First-principles data

| Compound | Case | Theory | Median free path (heat carriers) [nm] | Median speed (heat carriers) [km/s] | Median lifetime (heat carriers) [ps] |
|---|---|---|---|---|---|
| phenacite (Be$_2$O$_4$Si) | temperature: 300 K | r2SCAN | 170 | 5.6 | 31 |